Simulation summary

Mn3Si (Pmmn), (100) surface, 4.1 Å film by DFT (r2SCAN) -> density of states within about 0.2 eV of the Fermi level 1.006 states/eV per atom, spin polarisation near the Fermi level 14.66 %, largest spin moment on one atom 2.934 μB
(100) W2Al5 surface (P4/mbm, no. 127), thickness t = 13.7 Å by vdW-DF-cx (remark: doubtful) -> density of states within about 0.2 eV of the Fermi level 0.538 states/eV per atom
V3CoNi2Si3 (P3m1), (11-20) surface, 7.4 Å film by DFT (r2SCAN) -> density of states within about 0.2 eV of the Fermi level 0.693 states/eV per atom
(100) CaAu2GaAl surface (I-4m2, no. 119), thickness t = 6.2 Å by DFT (r2SCAN) -> density of states within about 0.2 eV of the Fermi level 0.453 states/eV per atom
lithium hexachloroiridate(IV) (R-3, no. 148), free-standing 2D crystal, 2L by optB86b-vdW -> density of states within about 0.2 eV of the Fermi level 0.727 states/eV per atom, spin polarisation near the Fermi level -62.42 %
(10-10) Y3IrPd2Al3 surface (P-62m, no. 189), thickness t = 18.1 Å by DFT (LDA) -> density of states within about 0.2 eV of the Fermi level 0.644 states/eV per atom
CoSeBr (Pmmn, no. 59), free-standing 2D crystal, 2L by r²SCAN+rVV10 -> density of states within about 0.2 eV of the Fermi level 0.225 states/eV per atom, largest spin moment on one atom 0.202 μB
GeSeTe (C2/m), sheet, 2 layers by r²SCAN+D3(BJ)+SOC -> density of states within about 0.2 eV of the Fermi level 0.424 states/eV per atom
Zr6ZnSb2 (P-62m), (10-10) surface, 19.8 Å film by BEEF-vdW -> density of states within about 0.2 eV of the Fermi level 0.889 states/eV per atom
TiTaAl, (10-10) film, about 8 Å thick by WC -> density of states within about 0.2 eV of the Fermi level 0.941 states/eV per atom
MoRu6, film, in (001) orientation,, approximately 12 Å thick, {210} in cubic notation, with cobalt replacing the outermost ruthenium by DFT (r2SCAN) -> density of states within about 0.2 eV of the Fermi level 1.009 states/eV per atom, spin polarisation near the Fermi level -6.70 %, largest spin moment on one atom 1.911 μB
Ni3AuInBi (P3m1), (11-20) surface, 6.6 Å film by r²SCAN+rVV10 -> density of states within about 0.2 eV of the Fermi level 0.678 states/eV per atom
(100) ZrTaSi surface (P4/nmm, no. 129), thickness t = 5.7 Å by vdW-DF3-opt2 -> density of states within about 0.2 eV of the Fermi level 1.173 states/eV per atom
Ru3CuAl2 (P-3m1), (10-10) surface, 14.5 Å film by DFT (PBEsol) -> density of states within about 0.2 eV of the Fermi level 0.860 states/eV per atom
(110) RhCu4Al5 surface (P4/m, no. 83), thickness t = 4.6 Å by hybrid DFT (HSE06) -> density of states within about 0.2 eV of the Fermi level 0.377 states/eV per atom
(0001) Pt7Pd2 surface (P-31m, no. 162), thickness t = 20.3 Å by DFT (LDA) -> density of states within about 0.2 eV of the Fermi level 2.018 states/eV per atom
(010) HfNb2MoC4 surface (C2/m, no. 12), thickness t = 7.9 Å by optB88-vdW -> density of states within about 0.2 eV of the Fermi level 0.529 states/eV per atom
(010) Sc6Te3SeS2 surface (C2/m, no. 12), thickness t = 11.6 Å by v2-sregTM -> density of states within about 0.2 eV of the Fermi level 0.601 states/eV per atom
(100) ZrPt7Ge2 surface (I4/mmm, no. 139), thickness t = 6.0 Å by mBEEF -> density of states within about 0.2 eV of the Fermi level 0.506 states/eV per atom
Fe10Si, (100) film, about 10 Å thick by optB88-vdW -> density of states within about 0.2 eV of the Fermi level 0.964 states/eV per atom, spin polarisation near the Fermi level -16.31 %, largest spin moment on one atom 2.963 μB
(100) Ta2RuPt surface (I4/mmm, no. 139), thickness t = 4.0 Å by DFT (r2SCAN) -> density of states within about 0.2 eV of the Fermi level 1.057 states/eV per atom
(110) Ta5WRu4 surface (P4/mmm, no. 123), thickness t = 4.5 Å by hybrid DFT (HSE06) -> density of states within about 0.2 eV of the Fermi level 0.731 states/eV per atom
ScPdIn2 (C2/m) by HSE12 -> density of states within about 0.2 eV of the Fermi level 0.471 states/eV per atom
NbWMo (C2/m), (100) surface, 7.8 Å film by HLE17 -> density of states within about 0.2 eV of the Fermi level 0.937 states/eV per atom
(100) SrPdAuSi2 surface (I-4m2, no. 119), thickness t = 4.3 Å by DFT (PBEsol) (remark: doubtful) -> density of states within about 0.2 eV of the Fermi level 0.523 states/eV per atom
(100) ZrTaC2 surface (P4/nmm, no. 129), thickness t = 6.4 Å by vdW-DF-cx (remark: doubtful) -> density of states within about 0.2 eV of the Fermi level 0.511 states/eV per atom
(010) NbW2 surface (Cmmm, no. 65), thickness t = 13.5 Å by DFT (r2SCAN) -> density of states within about 0.2 eV of the Fermi level 0.634 states/eV per atom
(101) YScAs surface (P4/nmm, no. 129), thickness t = 10.8 Å by DFT (PBEsol) -> density of states within about 0.2 eV of the Fermi level 1.316 states/eV per atom
FeCo2Ni (P4mm), (110) surface, 7.0 Å film by BEEF-vdW -> density of states within about 0.2 eV of the Fermi level 1.077 states/eV per atom, spin polarisation near the Fermi level -70.55 %, largest spin moment on one atom 2.901 μB
(10-10) Y4PdAg2Ga surface (R-3m, no. 166), thickness t = 7.2 Å by HISS -> density of states within about 0.2 eV of the Fermi level 0.499 states/eV per atom
(100) NbGeAs surface (P4/nmm, no. 129), thickness t = 8.9 Å by hybrid DFT (HSE06) -> density of states within about 0.2 eV of the Fermi level 0.359 states/eV per atom
Co2Pt, film, in (110) orientation,, parent-cubic {100} orientation, with a thickness of about 7 Å by hybrid DFT (HSE06) (remark: doubtful: the cells may be in different spin or electronic states, so their differences needn't come from the stated change) -> density of states within about 0.2 eV of the Fermi level 0.271 states/eV per atom, spin polarisation near the Fermi level -26.53 %, largest spin moment on one atom 2.298 μB